DFT results

crystal; space group; case; experiment; functional; remark; result
GeZn6O7; C2/m; -; -; MACE-MPA-0 (machine-learned potential); -; bulk modulus K 147 GPa
ZnIn2SiO6; I4/m; -; -; LDA; -; formation enthalpy -2.0 eV atom⁻¹
ordered In0.2Ga0.8N; Imm2; -; -; LDA; -; volume 12 A^3/atom
RhNi2; P-3m1; -; -; PET-OMat-S (machine-learned potential); -; formation enthalpy 0.1 eV atom⁻¹
VTeSe; P3m1; on the lattice of NiTeSe; -; PBE+D3(BJ); -; magnetic moment per atom 0.4 Bohr magnetons per atom
ordered Sc0.8In0.2N; R-3m; +1.6% biaxial strain in the (0001) plane; -; GGA-PBE; -; out-of-plane strain ε_⊥ for the (0001) orientation -0.735 %
Ba2SnZrO6; P4/mmm; -; -; GGA-PBE; -; "C33 261.1 GPa; C44 89.88 GPa"
AuAg; Pmmn; on the lattice of AuCu; -; GGA-PBEsol; -; "density of electronic states g(E) within roughly 0.2 eV on either side of the Fermi level 0.232 states/eV per atom; ⟨v_F⟩ 12.93 10⁵ m/s"
H4FeMnO4; P2/m; -; -; r²SCAN+rVV10; not the ground state; average electron effective mass 0.40 m0
NaCoNiF6; P4_2nm; -; -; r²SCAN; -; magnetic moment per atom 0.2 Bohr magnetons per atom
LuBiTa2Se8; Cm; -; -; GGA-PBE; -; volume 29 A^3/atom
Cs3ZnCl5; I4/mcm; +3% uniaxial strain along [110], other dimensions held; -; GGA-PBEsol; -; average electron effective mass 0.42 m0
PbSrZr2O6; P4mm; -; -; GGA-PBE; -; "lowest q = 0 optical phonon frequency ν_opt (minus sign if imaginary) -70.13 cm-1; average high-frequency dielectric constant 5.279; n_avg (long-wavelength limit, mean over directions) 2.298; optical birefringence (extraordinary minus ordinary) -0.079"
MoSSe; -; ultrathin sheet; -; rSCAN; -; theoretical minimum direct band gap 1.636 eV
HfTi3AlN3; P-6m2; +2% uniaxial strain along [11-20], other dimensions held; -; rSCAN; -; density of electronic states g(E) within roughly 0.4 eV on either side of the Fermi level 0.290 states/eV per atom
In3P2As; P3m1; -0.75% biaxial strain in the (0001) plane; -; GFN1-xTB (tight binding); -; lowest q = 0 optical phonon frequency ν_opt (minus sign if imaginary) 28.64 cm-1
In2ScAlO6; P-6m2; -; -; GGA-PBE; doubtful: it includes the strain energy of another functional's geometry; formation enthalpy -2.3 eV atom⁻¹
ordered Sn0.5Ge0.5Se0.5Te0.5; Pmc2_1; +1% biaxial strain in the (100) plane; -; rev-vdW-DF2; -; "strain energy E_s 0.652 meV atom⁻¹; average of the two in-plane principal stresses (tension taken as positive) 0.448 GPa"
ordered Sn0.5Ge0.5; R3m; +0.8% biaxial strain in the (0001) plane; -; GFN1-xTB (tight binding); -; volume 29 A^3/atom
rock-salt silver chloride; -; -3% biaxial strain in the (111) plane, other dimensions held; unstrained AgCl (Fm-3m): band gap 3.33 eV; GLLB-SC; -; theoretical energy band gap 2.3 eV
In2GaAl3As6; P3m1; -; -; PET-OMat-S (machine-learned potential); -; bulk modulus K 58 GPa
ordered WGe0.2Si1.8; Imm2; -; -; GGA-PBEsol; -; "length of lattice vector a 3.216 Å; unit-cell edge length b 16.10 Å; lattice parameter c 7.861 Å; density ρ 10.16 g/cm³; average nearest-neighbor distance 2.594 Å; shortest W–neighbor distance in the first coordination shell 2.590 Å"
Cs2MnCo2O4; Cc; -; -; PBE+U; -; formation enthalpy -1.5 eV atom⁻¹
ordered Sn0.75Si0.75Ge0.5C; P3m1; -; -; rev-vdW-DF2; -; "length of lattice vector a 3.354 Å; lattice parameter c 20.67 Å; density ρ 5.226 g/cm³; average nearest-neighbor distance 2.116 Å; shortest C–neighbor distance in the first coordination shell 1.883 Å; first-shell C bond distance (max.) 2.179 Å"
SrVAs2; P2_1/c; -; -; PET-OMat-S (machine-learned potential); -; bulk modulus K 37 GPa
MoCSi; I4mm; +1.6% biaxial strain in the (001) plane, other dimensions held; -; GGA-PBE; -; "density of electronic states g(E) within roughly 0.2 eV on either side of the Fermi level 0.536 states/eV per atom; ⟨v_F⟩ 4.131 10⁵ m/s; strain energy E_s 6.076 meV atom⁻¹; average of the two in-plane principal stresses (tension taken as positive) 4.997 GPa"
Ge9Si5; R3m; -; -; GGA-PBE; -; directionally averaged hole effective mass (harmonic mean) 0.093 m0
lead hafnate; P4mm; -; -; HSE; doubtful: it includes the strain energy of another functional's geometry; energy difference ΔE with respect to the Pm-3m phase -34.98 meV atom⁻¹
Si2P2O; Cmc2_1; -; -; HSE; -; theoretical energy band gap 2.3 eV
h-boron nitride; P6_3/mmc; +1% biaxial strain in the (0001) plane; unstrained BN (hexagonal, P63/mmc): band gap 5.95 eV (single crystal, direct); HSE06@PBE; -; theoretical energy band gap 4.7 eV
ordered ScTa0.5Nb0.5O4; I-4; -1% biaxial strain in the (001) plane; -; r²SCAN+D3(BJ)-ATM; -; average electron effective mass 2.49 m0
FeGeSi; Cmmm; -2% biaxial strain in the (001) plane; -; PET-OMat-S (machine-learned potential); -; volume 13 A^3/atom